{"formula": "Ca3NbO9TaZn", "sg": "P3m1, #156", "xc": "evGW0@r2SCAN", "calculated band-gap energy [eV]": 5.41}
{"formula": "Ir7Ga3", "sg": "C2/m", "xc": "PBEsol", "density [g/cm3]": 18.19, "mean NN distance [Å]": 2.545, "lattice parameter a [Å]": 12.08, "b [Å]": 4.490, "lattice constant c [Å]": 5.330, "lattice angle β of the conventional cell [deg]": 100.9}